Simulation summary

Compound	System	Functional	Remark	Result
gas-phase dissociative ionization e⁻ + RuEt(CO)2 → Ru(CO)2 + C2H5⁺ + 2 e⁻	-	ωB97M-V//ωB97X-D3(BJ)	not checked against measurements	thermochemical onset at 0 K 10.62 eV
the gas-phase dissociative electron attachment e⁻ + SeH(NEtMe) → SeH⁻ + NEtMe	-	r2SCAN-D4//ωB97X-D3(BJ)	not checked against measurements	thermochemical onset at 0 K -0.32 eV
polar orthorhombic (Pca21) Hf0.5Zr0.5O2 with Sc on 6.25% of the cation sites and compensating vacancies on 1.56% of the O sites	(001) film at -2% biaxial strain, one quasi-random Hf15Zr15Sc2O63 cell, uniform polarization reversal with the polar and spacer layers swapping roles	r2SCAN+rVV10	-	mean anion travel with respect to the cation sublattice 0.565 Å; mean effective charge of an anion over its switching displacement -2.04 e
gaseous PtCp(OH)	name: (cyclopentadienyl)(hydroxo)platinum	ωB97X-D3(BJ)	-	E_ZPE 2.679 eV
gas-phase reaction MoOCl4 → MoCl4 + O	-	a collision-limit estimate on r2SCAN-D4//PBE0-D3(BJ)	not checked against measurements	log10 k_∞ (s⁻¹), upper bound, 200 °C -35.9; log10 k_∞ (s⁻¹), upper bound, 300 °C -26.6; log10 k_∞ (s⁻¹), upper bound, 400 °C -20.0
reaction producing ScFCl(OH)(H2O) plus Sc(OH)3(H2O) from Sc(OH)2(OScF(OH)(H2O))(H2O) and HCl in aqueous medium	in pure water, 1 M undissociated molecules, continuum solvation only	PBE0-D3(BJ)/SMD//B3LYP-D4	checked against only a few measurements	free energy of reaction ΔG_r (T = 25 °C) -24.7 kJ/mol
amorphous MoO3 with 4.1 OH per nm² (a model of molybdenum's native oxide)	reaction MoCl5 → MoCl4* + Cl* at a full inhibitor layer of 3-hexyne (bound by hexyne + H* → C6H11*; 2.7 per nm²), less one molecule per cell,, 1.46 nm² cell	r2SCAN+rVV10	one patch of a glass that a learned potential made	Bader net atomic charge of the reacting O at the saddle point -0.94 e; Bader net atomic charge of the reacting Cl at the saddle point -0.55 e
gaseous CrO(OH)⁻	quintet, anion of: hydroxooxochromium	ωB97M-V//ωB97X-D3(BJ)	-	spin-state splitting E_triplet − E_quintet (no ZPE) 0.19 eV